First-principles data

Mo (space group Im-3m), C-F pair (interstitial C and F off-centre on a vacant Mo site), 108-site supercell, 2.51 Å apart, sharing no host neighbours, C beside 5 Mo, F beside 5 Mo | r²SCAN | offset Δr(F) from the lattice site: 1.17 Å